DFT results

compound, symmetry, system, theory, remark, "segregation energy (on the site nearest the fault plane, negative if bound) [eV]", "segregation energy (on the lowest site near the fault, negative if bound) [eV]"
hexagonal silicon carbide, P6₃mc, "germanium occupying the silicon site at a single Shockley fault with (4,2) stacking on the (0001) plane, 6H polytype, Zhdanov stacking sequence running towards the silicon face, in the 0 charge state", PBEsol on r2SCAN geometries, not checked against measurements, 0.020, 0.000
Ru, Fm-3m, Cd on Ru's site at the intrinsic stacking fault on (111), r2SCAN (VASP), not checked against measurements; the reference site may not be converged, 0.738, -0.099